First-principles data

## NaMn2InS4 [I-42m]
GGA-PBE results
volume per atom: 23.8 A^3/atom

## Ba$_{2}$TiVS$_{6}$ [P$\bar{3}$m1, No. 164], +0.75% strain applied along the [11$\bar{2}$0] axis
PET-OMAD-S (machine-learned potential) results
volume per atom: 21.4 A^3/atom